First-principles data

When PdSb₄O₆ [Fd3̄m] is calculated with r²SCAN+rVV10, the net moment is 0.00 μB per atom.
We ran r2SCAN on BeNi₂ [I4/mmm] (remark: the magnetic order is undecided) and found that its net moment is 0.00 μB per atom.
We ran r²SCAN+rVV10 on Cu2Bi4Te [R-3m] and found that its net moment is 0.00 μB per atom.
When nickel dioxide (NiO₂) [Pnnm] is calculated with r²SCAN+U+rVV10, the net moment is 0.00 μB per atom.